DFT results

crystal & system & theory & remark & thermodynamic energy threshold E_thr at 0 K [eV] \\
\hline
gas-phase electron-impact dissociative ionization e + NiOF → NiO⁺ + F + 2e & - & ωB97M-V//ωB97X-D3(BJ) & not checked against measurements & 13.59 \\
gas-phase dissociative electron attachment e⁻ + ZrCp(NH2) → ZrCp + NH2⁻ & - & ωB97M-V//ωB97X-D3(BJ) & not checked against measurements; a ground state's spin is unsure & 3.76 \\
gas-phase dissociative electron attachment e⁻ + Si(NMe2)3(OiPr) → Si(NMe2)3 + OiPr⁻ & - & B2GP-PLYP-D3(BJ)//ωB97X-D3(BJ) & not checked against measurements & 3.51 \\
the gas-phase dissociative ionization e⁻ + AsCl → As + Cl⁺ + 2 e⁻ & - & PBE0-D3(BJ)//ωB97X-D3(BJ) & not checked against measurements & 16.20 \\
gas-phase electron-impact dissociative ionization OsO2F + e⁻ → F⁺ + OsO2 + 2e⁻ & - & B2GP-PLYP-D3(BJ)//ωB97X-D3(BJ) & not checked against measurements & 22.41 \\
the gas-phase dissociative ionization e⁻ + SiMe3(Me-amd) → SiMe2(Me-amd)⁺ + CH3 + 2 e⁻ & Me-amd: N,N'-dimethylacetamidinato & r2SCAN-D4//ωB97X-D3(BJ) & not checked against measurements & 7.38 \\
the gas-phase ion-pair formation e⁻ + WF4(OH) → WF3(OH)⁺ + F⁻ + e⁻ & - & B2GP-PLYP-D3(BJ)//ωB97X-D3(BJ) & not checked against measurements & 9.73 \\
the gas-phase dissociative electron attachment e⁻ + SnOCl2 → SnCl2⁻ + O & - & ωB97M-V//ωB97X-D3(BJ) & not checked against measurements & 0.58 \\
gas-phase negative ion formation via e⁻ + Mo(CF3)Cl5 → Mo(CF3)Cl4 + Cl⁻ & - & r2SCAN-D4//ωB97X-D3(BJ) & not checked against measurements & -1.79 \\
gas-phase dissociative electron attachment e⁻ + MoCpF → MoF⁻ + Cp & - & CCSD(T)//ωB97X-D3(BJ) & not checked against measurements; some of this molecule's thresholds have a large triples correction; a ground state's spin is unsure & 3.23 \\
ionizing electron–molecule collision e + Al(AsH3) → AsH3 + Al⁺ + 2e in the gas phase & - & PBE0-D3(BJ)//ωB97X-D3(BJ) & not checked against measurements & 6.43 \\
gas-phase dissociative electron attachment e⁻ + WO2(OMe) → WO(OMe) + O⁻ & - & B2GP-PLYP-D3(BJ)//ωB97X-D3(BJ) & not checked against measurements & 6.05 \\